Computed values

Compound; Space group; System; Functional; Remark; Result
cubic perovskite strontium titanium trioxide; -; Na(Ti); DFT-HSE06; the host's gap is unsure; "(0/3−) thermodynamic transition level above the valence band edge 0.65 eV; (0/3−) thermodynamic transition level below the conduction band edge 2.68 eV"
sinoite (disilicon dinitride oxide); -; Gd(Si); DD-RSH-CAM; "the host's gap may be too wide; this method missed its lab check; 4f levels left out"; "(3+/0) thermodynamic transition level above the valence band edge 1.62 eV; (3+/0) thermodynamic transition level below the conduction band edge 6.48 eV; acceptor ionization energy (0/1−) 2.18 eV; (0/1−) thermodynamic transition level below the conduction band edge 5.93 eV"
bixbyite yttrium sesquioxide; -; Mo(i); G₀W₀@r²SCAN + r²SCAN relaxation energies; "a lower state may be missing; less sure for a partly filled d or f shell; an unsure finite-size correction; the host's gap may be too narrow; not converged with the cell's size; not checked against measurements"; (6+/5+) thermodynamic transition level above the valence band edge 0.94 eV
S-substitutional Y in freestanding ML 2H-WS2; -; -; r²SCAN+rVV10 with spin–orbit coupling; such values missed their lab check; "(1+/0) thermodynamic transition level above the valence band edge 0.24 eV; donor ionization energy (1+/0) 1.47 eV; ε(+1/0) vs. vacuum -5.48 eV; acceptor ionization energy (0/1−) 1.40 eV; (0/1−) thermodynamic transition level below the conduction band edge 0.32 eV; ε(0/-1) vs. vacuum -4.33 eV"
monoclinic hafnium(IV) oxide; P21/c, monoclinic; C(i); G₀W₀@r²SCAN + r²SCAN relaxation energies; "a lower state may be missing; a charge may not be stable; the host's gap may be too narrow; not converged with the cell's size; not checked against measurements"; "(2+/1+) thermodynamic transition level above the valence band edge 3.66 eV; (1+/0) thermodynamic transition level above the valence band edge 3.73 eV"
rutile GeO2; P42/mnm; W on Ge's site, in its lowest form at each charge; DFT-r2SCAN; not checked against measurements; "(2+/1+) thermodynamic transition level above the valence band edge 0.76 eV; rate of change with pressure of ET − EV for the (+2/+1) level -7 meV/GPa; pressure dependence of the (+2/+1) level depth below EC, d(EC − ET)/dP 59 meV/GPa"
zinc-blende CdS; F-43m; interstitial Ti; DD-RSH-CAM; "a lower state may be missing; less sure for a partly filled d or f shell; this method missed its lab check"; "(4+/3+) thermodynamic transition level above the valence band edge 0.30 eV; (4+/3+) thermodynamic transition level below the conduction band edge 2.38 eV; (3+/2+) thermodynamic transition level above the valence band edge 1.29 eV; (3+/2+) thermodynamic transition level below the conduction band edge 1.39 eV"
β-trisilicon tetranitride; -; Re(Si); DD-RSH-CAM; "spin-orbit coupling matters here, and is left out; less sure for a partly filled d or f shell"; "(2+/1+) thermodynamic transition level above the valence band edge 1.19 eV; (2+/1+) thermodynamic transition level below the conduction band edge 5.69 eV; (1+/0) thermodynamic transition level above the valence band edge 2.76 eV; donor ionization energy (1+/0) 4.12 eV; acceptor ionization energy (0/1−) 4.12 eV; (0/1−) thermodynamic transition level below the conduction band edge 2.76 eV"
YAl3N4 (yttrium aluminum nitride); Cm, monoclinic; Si(N), an ordered alloy, on the 2a site with 4 Al neighbours at a mean 2.02 Å; DD-RSH-CAM; "a lower state may be missing; this method missed its lab check"; "acceptor ionization energy (0/1−) 2.48 eV; (0/1−) thermodynamic transition level below the conduction band edge 1.79 eV"
ferroelectric LiTaO3; R3c; Ge on Ta's site; r²SCAN with HSE06 band edges; "a charge may not be stable; the host's gap is unsure; the carriers probably lie mostly on the host's atoms; this method missed its lab check"; "(3+/1−) thermodynamic transition level above the valence band edge 1.13 eV; (3+/1−) thermodynamic transition level below the conduction band edge 4.31 eV; (1−/3−) thermodynamic transition level above the valence band edge 5.07 eV; (1−/3−) thermodynamic transition level below the conduction band edge 0.37 eV"
wurtzite gallium mononitride; -; Sc(Ga)-Va(N) pair, net spin 0 μB at charge +3 and 1 μB at charge +2, in a metastable form at charge +2; HISS; "the pair isn't bound at some charges; this method missed its lab check"; "(3+/2+) thermodynamic transition level above the valence band edge 0.91 eV; (3+/2+) thermodynamic transition level below the conduction band edge 3.15 eV"
rock-salt magnesium monoxide; -; B(i); DFT-HSE06; "a lower state may be missing; the host's gap may be too narrow; this method missed its lab check"; "(3+/0) thermodynamic transition level above the valence band edge 4.61 eV; (3+/0) thermodynamic transition level below the conduction band edge 1.93 eV; acceptor ionization energy (0/1−) 5.25 eV; (0/1−) thermodynamic transition level below the conduction band edge 1.29 eV"